Formula	Symmetry	Method	Result
TbOI	P4/nmm	r²SCAN+rVV10	density 7.07 g/cm³; energy above competing phases -174 meV/atom
VTcO<sub>6</sub>	P1	r²SCAN	density 3.84 g/cm³; energy above competing phases 70 meV/atom; cohesive energy 5.29 eV/atom
Bi2Ti2Po2S3	P-6m2	rev-vdW-DF2	density 7.68 g/cm³; states at Fermi level 0.69 per eV per atom
Rb<sub>2</sub>LiTlF<sub>6</sub>	Fm-3m	r²SCAN	density 5.38 g/cm³; energy above competing phases -1 meV/atom; cohesive energy 3.74 eV/atom